Calculated properties

Within HSE06 ΔSCF on r2SCAN+rVV10 geometries, an F atom (in C4HF6; bonded to C; F-C 1.30 Å; one of 2 alike) of reacted hexafluorobutadiene (turned into C4HF6 (with H from the slab, on Hf and O)) on hydroxylated monoclinic HfO2(001), with 7.6 bridging OH per nm² (coverage 0.95 per nm²) (remark: its lab check passed, but had no case like this; other products may be lower) is found to have an E_B(F 1s) (adsorbate-free surface E_vac = 0, calibrated to one experimental line) of 694.21 eV.